First-principles data

| compound | space group | case | functional | remark | result |
|---|---|---|---|---|---|
| extra Ir atom in OSG (SiCOH) with a CH3:Si ratio of 1:3 | - | +2 charge state, Fermi level at the middle of the gap, averaged over supercells using the most stable site in each | DFT-r2SCAN | not checked against measurements; the glass is a bond-switching model | solution energy with bulk iridium as the reference state 8.02 eV; E_sol (ref. free Ir atom) 0.92 eV |
| one Ar atom on suspended single-layer 1H-MoSe2 with one upper-face Se replaced by O | - | - | RPBE-D3(0) on r2SCAN+rVV10 geometries | r2SCAN+rVV10 missed its lab check on the few such cases measured | adsorption energy E_ads (upper-face physisorbed state, negative if bound) -0.150 eV; adsorption energy (in its physisorption well on the way out below, negative if bound) -0.095 eV |
| Si(100)-(2×1), with one H on each dimer atom | - | etch step H2O2(g) → H2O (near the surface, with no covalent bond to it) + O (on the site's neighbour Si and a further Si), with the surface's Si-Si parted (the first reaction of H2O2 near the C-Si back bond of (*Si)2(*SiH)CH; C in place of the reacting Si atom), 1.18 nm² cell | transition-state theory on RPBE//r2SCAN+rVV10 | r2SCAN+rVV10 missed its lab check on barriers; another bond may react more easily | base-10 logarithm of the reaction rate in s⁻¹ per unoccupied site, starting from the gaseous reactant at 1 Torr and 25 °C -8.8; base-10 logarithm of the reaction rate in s⁻¹ per unoccupied site, starting from the gaseous reactant at 1 Torr and 250 °C -3.9; base-10 logarithm of the reaction rate in s⁻¹ per unoccupied site, starting from the gaseous reactant at 1 Torr and 600 °C -1.1 |
| a-In-Zn-O (cation ratio In:Zn = 1:2) | - | O atom (bonded to 2 In and 2 Zn; to 1 In and 3 Zn without the defect; 3.75 Å from the defect) at interstitial H (charge -1; as a hydroxyl; nearest metals Zn at 2.5 Å, Zn at 2.5 Å, In at 2.7 Å, In at 2.9 Å and Zn at 3.0 Å) | DFT-r2SCAN | not checked against measurements; a learned potential made the glass; it may ionize in a larger cell; metals trap two of the electrons, and in HSE06 such forms are almost never as stable as charge +1; includes a lasting rearrangement of the glass; without the cell's charged background, about 0.2 eV higher per unit of positive charge; with the core hole its sign may differ | O 1s binding energy shift in the initial-state approximation, relative to the O mean in the pristine film -0.07 eV; change in the atom's initial-state O 1s binding energy on introducing the defect -0.37 eV |
| Ga1 In1 O4 Zn1 | - | O primary knock-on atom (PKA), layered Ga/Zn-ordered structure (b < a < c), PKA bonded to 2 Ga and 2 Zn, 182-atom supercell at 0 K, recoil along [0.39 -1 -0.17], 62° from aiming at a bonded neighbour, passing 0.5 Å from the O atom 4.2 Å ahead, one trajectory after a 14.3 eV recoil | RPBE on r2SCAN geometries | not checked against measurements | total formation energy of the relaxed residual defects 5.72 eV |
| amorphous Al2SiO5 network | - | one Kr atom, at one cell's bottleneck, in a ring of 3 Al, 3 Si and 6 O atoms, centred 2.19 Å from the nearest atom of the undisturbed glass, closest contact Kr to O 2.56 Å | r2SCAN on r2SCAN+rVV10 geometries | not checked against measurements; a learned potential made the glass; bonds of the glass change; counted from a lower form of the glass | bottleneck energy of the easiest diffusion path through the glass, relative to the most stable site 2.54 eV |
| slab model of the tetragonal Hf0.5Zr0.5O2 (101) surface (P42/nmc, free-standing, 6 cation layers) | - | indexed on a 3.6 × 3.6 × 5.2 Å cell, Hf and Zr in alternate planes, bare, doped with 1 Ge for Hf per 45 Å² cell, dopants in the second cation layer | r2SCAN+rVV10 | not checked against measurements | average bond-vector change from doping in cation layer 1, counting from the doped side 0.37 Å; average bond-vector change from doping in cation layer 2, counting from the doped side 0.28 Å; average bond-vector change from doping in cation layer 3, counting from the doped side 0.16 Å; average bond-vector change from doping in cation layer 4, counting from the doped side 0.06 Å; average bond-vector change from doping in cation layer 5, counting from the doped side 0.02 Å; average bond-vector change from doping in cation layer 6, counting from the doped side 0.02 Å |
| amorphous In-Ga-Zn oxide (In:Ga:Zn = 3:1:1) | - | Zn atom (neighbours O at 2.01, 2.06, 2.13 and 2.21 Å; H at 1.64 Å; nearest metal Ga at 2.86 Å; 1.64 Å from the defect) at an O vacancy with one H 2.9 Å away (charge -1; as H on metal; the missing O was bonded to 2 In, 1 Ga and 1 Zn; the metals nearest to the vacant site are Ga at 1.4 Å, In at 2.0 Å, In at 2.2 Å, Zn at 2.4 Å and Ga at 3.2 Å) | DFT-r2SCAN | not checked against measurements; a learned potential made the glass; the structure isn't a minimum in HSE06; it may ionize in a larger cell; metals trap two of the electrons, and in HSE06 such forms are almost never as stable as charge +1; without the cell's charged background, about 0.2 eV higher per unit of positive charge; with the core hole its sign may differ | Zn 1s binding energy shift in the initial-state approximation, relative to the Zn mean in the pristine film 0.46 eV; change in the atom's initial-state Zn 1s binding energy on introducing the defect 0.18 eV |
| hexagonal La2O3 | P-3m1 | N-Si pair (N_O–Si_La), charge +3, spin 1/2, on the O site with 4 La at a mean 2.39 Å, about C1 symmetry, nucleus: La with 6 O at 2.30 to 2.71 Å and 1 N at 2.71 Å, 2.71 Å from the atom with the most spin | r2SCAN on HSE06 geometries | the isotropic part lacks core polarization | isotropic hyperfine constant a_iso of ¹³⁹La -8.72 MHz; ¹³⁹La dipolar hyperfine term A_dip (A∥ = A_iso + 2A_dip) 2.90 MHz |
| Al1 Ni1 | Pm-3m | Ca diffusion by exchange with a vacancy, occupying the Al lattice site, associated with a missing Al atom | DFT-r2SCAN | not checked against measurements; activation energies built on it missed their lab check | barrier to long-range 3D migration 2.48 eV; highest saddle-point energy for solute jumps, relative to the most stable solute–vacancy pair 2.48 eV |
| one additional Ti atom in an amorphous SiOₓ network with x = 1.5 | - | q = +1, mean over supercells | DFT-r2SCAN | the glass is a bond-switching model; an electronic state is unsure | M_tot (migration transition state) 3 μ_B; closest-atom distance from Ti in the transition-state configuration for migration 2.19 Å; E_strain of the glass (transition state of migration) 1.02 eV |
| Hf1 O4 Si1 | I4_1/amd | interstitial Fe (Fe_i), using elemental reference phases for the atomic chemical potentials | rev-vdW-DF2 with HSE06 band edges | a lower state may be missing; not checked against measurements | defect formation energy E^f for a mid-gap Fermi level 4.24 eV; equilibrium charge state for a mid-gap Fermi level 1 e |
| H loss from CH3CHCH2* to give CH3CHCH* and H* on the Si-terminated (111) facet of CoSi2 already carrying 16.1 Si adatoms per nm² | - | 1.12 nm² surface supercell | optB88-vdW//rev-vdW-DF2 | the same calculation in rev-vdW-DF2 missed its lab check on clean surfaces' barriers; the barrier may be too high, as the path starts above the reactants' lowest state | activation energy (E_a) relative to the adsorbed reactant state 1.69 eV; transition-state energy relative to the separately adsorbed products 1.43 eV; apparent activation energy relative to the gas-phase reactant 0.45 eV; transition-state energy relative to that on the clean surface, both referenced to the gas phase 0.33 eV |
| planar-constrained hexagonal h-Al0.75Sc0.25N doped with Zr on 6.25% of cation sites and charge-balanced by 2.08% cation vacancies | - | film constrained in plane to the (0001) net of the wurtzite phase, equibiaxial strain -2%, alloy modeled by one Al32Sc12Zr3N48 SQS | HSE06 on r2SCAN+rVV10 geometries | not checked against measurements | energy difference from the wurtzite film, E − E_film(wurtzite) 315.6 meV per formula unit |
| monoclinic HfO2 | P21/c | Mg on Hf's site next to Zr on Hf's site, charge -2, atom: Mg with 7 O at 2.02 to 2.50 Å, part of the defect | HSE06 ΔSCF on r2SCAN geometries | such values missed their lab check, which had only other elements; the frozen core may make Mg's shifts 10 to 20% too large | Mg 2p binding energy minus that of magnesium substituting for hafnium in charge state -2 0.04 eV |
| the aqueous oxidation of the Si-Si bond of Si(SiH3)3-SiH3 (a cluster model of silicon) by H2O2 with NH3 | - | 3 further explicit waters, etchant at 1 mol/L, its parts already together, multistep oxidation | ωB97M-V/C-PCM//B3LYP-D4 | this method missed its lab check; the vibrations don't confirm a saddle | free energy of the Si–O bond-forming transition state TS1 relative to the isolated reactants at 25 °C 68.3 kJ mol⁻¹ |